Simulation summary

We ran DFT (r2SCAN) on La5Ni2Zn in I4/mcm, #140 (remark: metallic, and in good metals electrons carry most of the heat) and found that its K/G is 6.71, its longitudinal wave speed cL is 2.67 km s⁻¹, its sound velocity vT (shear mode) is 0.94 km s⁻¹, its average sound velocity is 1.07 km s⁻¹, its θ_Debye is 106 K and its glass limit of κ_lat is 0.28 W/m·K.
We ran DFT (r2SCAN) on Ca2YSnO in P4/mmm, #123 (remark: metallic, and in good metals electrons carry most of the heat) and found that its K/G is 1.42, its longitudinal wave speed cL is 5.43 km s⁻¹, its sound velocity vT (shear mode) is 3.27 km s⁻¹, its average sound velocity is 3.62 km s⁻¹, its θ_Debye is 385 K and its glass limit of κ_lat is 0.85 W/m·K.